[RPBE at r2SCAN's lattice] zinc-blende InP, pair made of S on the P site and a P-on-In antisite defect (SP–PIn), charge +1, C3v symmetry (remark: further local modes may be missing): mean P–P distance (defect P to 3 neighbours, 64-site cell, 1 k-point) = 2.272 Å, mean bond length d_S–In from the defect S to its 3 nearest In atoms (64-atom host supercell, 1×1×1 k-mesh) = 2.530 Å